Q: What does r²SCAN+rVV10 give for a 3-layer stack of BN in Ab Bc Ca stacking (sites lettered from the bottom, anions in capitals, in an applied vertical field D/ε0, positive upward, atoms held fixed, steps are vacuum above minus below, without the applied field's own drop) (remark: not checked against measurements)?
A: The electrostatic potential step at -2 V/nm is -996.1 mV, the electrostatic potential step at -1 V/nm is -379.4 mV, the electrostatic potential step at -0.4 V/nm is -9.2 mV, the electrostatic potential step at 0 V/nm is 237.7 mV, the electrostatic potential step at 0.4 V/nm is 484.6 mV and the electrostatic potential step at 1 V/nm is 855.1 mV.

Task: estimate the LDA result for 3-layer WS2 with AbA CaC AbA stacking (sites lettered from the bottom, anions in capitals, in an applied vertical field D/ε0, positive upward, atoms held fixed, steps are vacuum above minus below, without the applied field's own drop) (remark: not checked against measurements).
Answer: electrostatic potential step at -2 V/nm -3105.2 mV, electrostatic potential step at -1 V/nm -1552.5 mV, electrostatic potential step at -0.4 V/nm -621.0 mV, electrostatic potential step at 0 V/nm 0.0 mV, electrostatic potential step at 0.4 V/nm 621.0 mV and electrostatic potential step at 1 V/nm 1552.5 mV

Q: What does HSE06 on r²SCAN+rVV10 geometries give for a 180°-twisted PtSe2 bilayer with AbC AcB stacking (sites lettered from the bottom, anions in capitals, in an applied vertical field D/ε0, positive upward, atoms held fixed, steps are vacuum above minus below, without the applied field's own drop) (remark: not checked against measurements)?
A: The electrostatic potential step at -2 V/nm is -1889.7 mV, the electrostatic potential step at 0 V/nm is 85.2 mV and the electrostatic potential step at 2 V/nm is 2059.8 mV.

Q: What does PBEsol give for an α-In2Se3-type monolayer of Ga2S3 in its polar form (the polar form is taken with its fourfold metal below and sixfold above, in an applied vertical field D/ε0, positive upward, atoms held fixed, steps are vacuum above minus below, without the applied field's own drop) (remark: not checked against measurements)?
A: The electrostatic potential step at -2 V/nm is -2973.1 mV, the electrostatic potential step at -1 V/nm is -2225.8 mV, the electrostatic potential step at -0.4 V/nm is -1777.3 mV, the electrostatic potential step at 0 V/nm is -1478.1 mV, the electrostatic potential step at 0.4 V/nm is -1178.9 mV and the electrostatic potential step at 1 V/nm is -730.0 mV.

Task: estimate the r²SCAN+rVV10 result for bilayer MoSSe with the S–S interface (Se–Mo–S/S–Mo–Se) and AbA BcB stacking (sites lettered from the bottom, anions in capitals, in an applied vertical field D/ε0, positive upward, atoms held fixed, steps are vacuum above minus below, without the applied field's own drop) (remark: not checked against measurements).
Answer: electrostatic potential step at -2 V/nm -2206.5 mV, electrostatic potential step at -1 V/nm -1136.2 mV, electrostatic potential step at -0.4 V/nm -494.2 mV, electrostatic potential step at 0 V/nm -66.1 mV, electrostatic potential step at 0.4 V/nm 362.0 mV and electrostatic potential step at 1 V/nm 1003.9 mV

Task: estimate the r²SCAN+rVV10 result for a 3-layer stack of H-MoTe2 in AbA BcB CaC stacking (sites lettered from the bottom, anions in capitals, in an applied vertical field D/ε0, positive upward, atoms held fixed, steps are vacuum above minus below, without the applied field's own drop) (remark: not checked against measurements).
Answer: electrostatic potential step at -2 V/nm -3882.6 mV, electrostatic potential step at -1 V/nm -1993.1 mV, electrostatic potential step at -0.4 V/nm -860.3 mV, electrostatic potential step at 0 V/nm -105.0 mV, electrostatic potential step at 0.4 V/nm 650.4 mV and electrostatic potential step at 1 V/nm 1783.0 mV

Q: What does HSE06 on r²SCAN+rVV10 geometries give for an α-In2Se3-type monolayer of In2Se3 in its polar form (the polar form is taken with its fourfold metal below and sixfold above, in an applied vertical field D/ε0, positive upward, atoms held fixed, steps are vacuum above minus below, without the applied field's own drop) (remark: not checked against measurements)?
A: The electrostatic potential step at -2 V/nm is -3063.8 mV, the electrostatic potential step at 0 V/nm is -1395.9 mV and the electrostatic potential step at 2 V/nm is 272.3 mV.

Task: estimate the rev-vdW-DF2 result for a 3-layer stack of InSe in AbbA BccB CaaC stacking (sites lettered from the bottom, anions in capitals, in an applied vertical field D/ε0, positive upward, atoms held fixed, steps are vacuum above minus below, without the applied field's own drop) (remark: not checked against measurements).
Answer: electrostatic potential step at -2 V/nm -4495.6 mV, electrostatic potential step at -1 V/nm -2254.9 mV, electrostatic potential step at -0.4 V/nm -911.0 mV, electrostatic potential step at 0 V/nm -15.1 mV, electrostatic potential step at 0.4 V/nm 880.8 mV and electrostatic potential step at 1 V/nm 2224.6 mV

Task: estimate the LDA result for bilayer WSSe with the S–S interface (Se–W–S/S–W–Se) and AbA BcB stacking (sites lettered from the bottom, anions in capitals, in an applied vertical field D/ε0, positive upward, atoms held fixed, steps are vacuum above minus below, without the applied field's own drop) (remark: not checked against measurements).
Answer: electrostatic potential step at -2 V/nm -2254.7 mV, electrostatic potential step at -1 V/nm -1175.1 mV, electrostatic potential step at -0.4 V/nm -527.4 mV, electrostatic potential step at 0 V/nm -95.5 mV, electrostatic potential step at 0.4 V/nm 336.3 mV and electrostatic potential step at 1 V/nm 983.9 mV

Q: What does HSE06 on r²SCAN+rVV10 geometries give for the AbA BcB AbA polytype of 3-layer MoS2 (sites lettered from the bottom, anions in capitals, in an applied vertical field D/ε0, positive upward, atoms held fixed, steps are vacuum above minus below, without the applied field's own drop) (remark: not checked against measurements)?
A: The electrostatic potential step at -2 V/nm is -3041.3 mV, the electrostatic potential step at 0 V/nm is 0.0 mV and the electrostatic potential step at 2 V/nm is 3041.3 mV.

Task: estimate the HSE06 on r²SCAN+rVV10 geometries result for a CuInP2S6-type monolayer of CuInP2S6 in its polar form (the polar form is taken with its dipole pointing up, in an applied vertical field D/ε0, positive upward, atoms held fixed, steps are vacuum above minus below, without the applied field's own drop) (remark: not checked against measurements).
Answer: electrostatic potential step at -2 V/nm -513.8 mV, electrostatic potential step at 0 V/nm 495.1 mV and electrostatic potential step at 2 V/nm 1503.8 mV

Q: What does rev-vdW-DF2 give for monolayer WS2 on monolayer MoS2 in the antiparallel AbA BaB configuration (sites lettered from the bottom, anions in capitals, strained to a common lattice, in an applied vertical field D/ε0, positive upward, atoms held fixed, steps are vacuum above minus below, without the applied field's own drop) (remark: not checked against measurements)?
A: The electrostatic potential step at -2 V/nm is -2045.0 mV, the electrostatic potential step at -1 V/nm is -1005.0 mV, the electrostatic potential step at -0.4 V/nm is -381.1 mV, the electrostatic potential step at 0 V/nm is 34.8 mV, the electrostatic potential step at 0.4 V/nm is 450.7 mV and the electrostatic potential step at 1 V/nm is 1074.8 mV.